Computed values

PBEsol run on LaY2Fe9 in R-3m finished: density of states within about 0.4 eV of the Fermi energy = 1.089 states/eV per atom, spin polarization ratio near the Fermi energy = -21.12 %, maximum local spin moment = 2.194 Bohr magnetons
HSE06+D3(BJ) run on Hf3S5Te in P3m1, +3.6% biaxial strain in the (0001) plane finished: calculated E_g^dir = 0.771 eV